Compound, Case, Method, Remark, net Bader charge of the titanium atom in the ground state [e], "Final-state Bader charge of Ti, including the core-hole charge [e]"
"bare, unpassivated (100) TiN", "surface Ti atom (bonded to 5 N, and to Br of the adsorbate; level with the adsorbate-free surface's top heavy atom) beside reacted HBr (split into Br (on Ti) and H (on Ti)), surface coverage 0.86 nm⁻²", r2SCAN on r2SCAN+rVV10 geometries, other products may be lower, 1.90, 1.52